DFT (r2SCAN) predicts that MoSi62As in R3m, rhombohedral (remark: the magnetic order is undecided) has a largest site-resolved magnetic moment of 0.67 μB, a magnetisation μ_0M of 0.01 T and a FM stabilisation energy against the most favourable competing order of 1 meV per magnetic atom.

DFT (r2SCAN) predicts that Al2Fe3Nb3 in P63/mmc, hexagonal has a largest site-resolved magnetic moment of 2.60 μB, a magnetisation μ_0M of 0.27 T, an absolute value of the spin polarization at E_F of 33 % and a FM stabilisation energy against the most favourable competing order of -69 meV per magnetic atom.